First-principles data

crystal; space group; case; functional; volume [Å³ per atom]
tetragonal SrRhIrGe2; I-4m2, tetragonal; (110) in-plane biaxial strain of +1%; r2SCAN meta-GGA; 19.4
triclinic Cd2Si2PAs3; P1, triclinic; -; r2SCAN meta-GGA; 23.2